First-principles data

The band of the Si-O stretch of OH bonded to Hf and Si (one mode per cell) at the reacting site after the step Ge-O-H* + HfCl4 → Ge-O-HfCl3* + HCl (earlier: GeCl4 binds at O-H and loses Cl as HCl, then H2O replaces the grafted group's Cl with OH, releasing HCl (three times)) on α-cristobalite SiO2(101) with 4.9 single silanols per nm² (1.6 nm² cell) was studied in GGA-PBEsol (remark: the product may have lower forms), where its average length of the stretching bonds equals 1.700 Å.

The Lu_{Hf}–Lu_{Hf} pair in monoclinic HfO2 (N↑ − N↓ equivalent to 0 μB at q = 0 and 1 μB at q = -1, higher-lying local minimum at q = -1) was studied in HISS (remark: one charge is never the lowest (negative U); the carrier changes its orbital on the way; one vibration describes it poorly; the host also self-traps holes; from an extrapolated curve; such barriers missed their lab check, and real ones can be far lower), where its ΔE_b for h⁺ capture (Marcus), initial charge state -1 equals 0.28 eV.

A Cl atom (bonded to W) of intact adsorbed WCl5 on adsorbate-free Ir(111) (surface coverage 0.98 nm⁻²) was studied in PBEsol ΔSCF on r²SCAN+rVV10 geometries (remark: its lab check passed, but had no case like this; a charge-transfer final state, so the main line may lie higher), where its binding energy of the Cl 2p3/2 photoemission line (zero at the Fermi level, calibrated using one measured line) equals 197.83 eV.